Simulation summary

Ni impurity at the (10-12) symmetric tilt boundary with [1-210] tilt axis in hexagonal close-packed Ru, solute swapped for a Ru atom 3.4 Å from the plane of the boundary, one per 0.69 nm² of boundary area; r2SCAN meta-GGA (remark: this method missed its lab check); solute segregation energy, referenced to a substitutional site in bulk Ru (negative values favour segregation): -0.09 eV
Mn at the coincidence boundary between Ru (0001) and 3C-SiC (111) terminated by Si, substituting on the most compressed Ru site, one solute atom per 0.76 nm², matched at 4:3 surface cells, rotated by 30°, SiC strained by 1.4% and 1.4%; r2SCAN meta-GGA (remark: not checked against measurements; an idealized interface, with no sites tried inside the SiC); solute segregation energy, referenced to a substitutional site in bulk Ru (negative values favour segregation): -0.02 eV
Mo at the coincidence-site interface formed by Ru(0001) and WC-structure TaN(0001) with Ta termination, substitution at the most open Ru site, coverage one solute per 1.01 nm², 16 and 13 surface cells matched, relative rotation 13.9°, TaN strained 2.2% and 2.2%; r2SCAN meta-GGA (remark: not checked against measurements; an idealized interface, with no sites tried inside the TaN); solute segregation energy, referenced to a substitutional site in bulk Ru (negative values favour segregation): 0.17 eV
interfacial Ti in the Ru(0001)/N-TiN(111) coincidence interface (N-terminated TiN), substitution at the most open Ru site, coverage one solute per 1.01 nm², 16 and 13 surface cells matched, relative rotation 13.9°, TiN strained 0.3% and 0.3%; r2SCAN meta-GGA (remark: not checked against measurements; an idealized interface, with no sites tried inside the TiN); solute segregation energy, referenced to a substitutional site in bulk Ru (negative values favour segregation): -0.16 eV
Ta at the coincidence interface of Ru(0001) with O-terminated α-quartz SiO2(0001), one solute atom per 0.82 nm², matched at 13:4 surface cells, rotated by 13.9°, SiO2 strained by -0.9% and -0.9%; r2SCAN meta-GGA (remark: not checked against measurements; an idealized interface, with no sites tried inside the SiO2; a lower, rearranged form isn't counted); E$_{seg}$,min (from a bulk Ru substitutional site, negative if bound): -2.20 eV
Ti at the coincidence interface of Ru(0001) with Al-terminated α-Al2O3(0001), Γ = 1/0.76 atoms/nm², 3:1 interface supercell, twisted by 30°, Al$_2$O$_3$ lattice strained -1.6% and -1.6%; RPBE (remark: not checked against measurements; an idealized interface, with no sites tried inside the Al2O3; the cell's two interfaces act on each other across the thin layer); E$_{seg}$,min (from a bulk Ru substitutional site, negative if bound): -0.62 eV
Co-doped Ru(0001)/bilayer graphene coincidence interface, substituting on the most compressed Ru site, one solute atom per 0.82 nm², matched at 13:16 surface cells, rotated by 13.9°, graphene strained by -1% and -1%; r2SCAN+rVV10 (remark: not checked against measurements; an idealized interface, with no sites tried inside the graphene); solute segregation energy, referenced to a substitutional site in bulk Ru (negative values favour segregation): -0.38 eV
Ta at the coincidence interface of Ru(0001) with bcc Ta(110), one solute atom per 0.76 nm², matched at 6:5 surface cells, rotated by 19.5°, Ta strained by 0.2% and -1.8%; r2SCAN meta-GGA (remark: not checked against measurements; an idealized interface, with no sites tried inside the Ta); E$_{seg}$,min (from a bulk Ru substitutional site, negative if bound): -0.17 eV
Si at the coincidence interface of Ru(0001) with β-Si$_3$N$_4$(0001), substitutional solute on the Ru sublattice at 1.2 Å from the interfacial plane, 1.58 nm² per solute, 25:3 supercell matching, rotation 30°, in-plane strain in Si$_3$N$_4$ of 2.6% and 2.6%; r2SCAN meta-GGA (remark: not checked against measurements; an idealized interface, with no sites tried inside the Si3N4); solute segregation energy, referenced to a substitutional site in bulk Ru (negative values favour segregation): -0.34 eV
W segregated to the coincidence interface between Ru(0001) and N-terminated wurtzite AlN(000-1), substitution at the most open Ru site, coverage one solute per 0.76 nm², 4 and 3 surface cells matched, relative rotation 30°, AlN strained 0.5% and 0.5%; r2SCAN meta-GGA (remark: not checked against measurements; an idealized interface, with no sites tried inside the AlN); solute segregation energy, referenced to a substitutional site in bulk Ru (negative values favour segregation): -0.46 eV